Computed values

With DFT (LDA), we obtain for CoPt7 (Fm-3m) (-1% biaxial strain in the (001) plane) a spin polarization around the Fermi energy of -31.75 %, a maximum spin magnetic moment on a single atom of 2.025 μ_B, a MAE density (easy axis if positive) of 0.136 MJ/m³, an element-resolved orbital moment for the most magnetic element of 0.004 μ_B, an E(ε) − E(0) of 3.263 meV per atom and a mean in-plane normal stress in the tension-positive convention of -3.772 GPa. Calculations on Ni4Au5 (I4/mmm) (on the lattice of Pd4Au5) with DFT-PBEsol (remark: doubtful) yield a spin polarization around the Fermi energy of -64.92 %. Calculations on UGa (No. 65) (initial space group Cmcm) with DFT (LDA) yield a spin polarization around the Fermi energy of 2.33 %. With AM05, we obtain for MnCo₂Ni₉ (No. 123) (at 4 GPa) a spin polarization around the Fermi energy of -56.11 % and a maximum spin magnetic moment on a single atom of 3.191 μ_B. With DFT (LDA), we obtain for Mn₆CN₂ (No. 162) a spin polarization around the Fermi energy of 16.45 %. With DFT (LDA), we obtain for V₂Sn₃S₆Se₄ (No. 156) a spin polarization around the Fermi energy of 68.02 % and a maximum spin magnetic moment on a single atom of 1.250 μ_B. Calculations on MnTe₂ (No. 227) with LDA (VWN) (remark: doubtful: differences from other cells or methods may come from unequal k-meshes, smearings or other settings) yield a spin polarization around the Fermi energy of -7.80 %. Calculations on Eu4Sb2O (I4/mmm) (+2.4% biaxial strain in the (001) plane) with DFT-PBEsol yield a spin polarization around the Fermi energy of 98.31 %, a maximum spin magnetic moment on a single atom of 6.639 μ_B, an E(ε) − E(0) of 10.05 meV per atom and a mean in-plane normal stress in the tension-positive convention of 2.539 GPa.